- (131) Hg$_{2}$YTe surface [No. 63]: r²SCAN+rVV10 E$_{vac}$ − E$_{F}$ 3.57 eV
- (102) Al$_{2}$CoMn surface [No. 123]: r2SCAN E$_{vac}$ − E$_{F}$ 4.74 eV